{"formula": "Zn2CdSSe2", "sg": "P1", "xc": "PBE+D3", "remark": "doubtful: it includes the strain energy of another functional's geometry", "formation energy referenced to the R3 phases of Cd3SSe2 and Zn3SSe2 [meV per atom]": 2.982}